{"formula": "Mn at the Σ3 (112)[1-10] symmetric tilt grain boundary in fcc Rh", "case": "substituting for Rh, 5.65 solute atoms per nm²", "xc": "PBEsol + Landauer transport", "remark": "the same calculation in r2SCAN missed its lab check on pure metals' clean boundaries; the solute hardly binds there; the solute's site lies off the boundary plane; what a magnetic solute adds depends strongly on the functional; may not be converged", "spin-up resistance-area product [fΩ m²]": 0.856, "specific resistance of the spin-down channel [fΩ m²]": 1.38}
{"formula": "Ti at the Σ17 (410)[001] symmetric tilt grain boundary in fcc Cu", "case": "substituting for Cu, 1.26 solute atoms per nm²", "xc": "PBEsol + Landauer transport", "remark": "the same calculation in r2SCAN missed its lab check on pure metals' clean boundaries; what a magnetic solute adds depends strongly on the functional; the functionals differ on the solute's moment; may not be converged; its magnetic state is unsure", "spin-up resistance-area product [fΩ m²]": 0.587, "specific resistance of the spin-down channel [fΩ m²]": 0.587}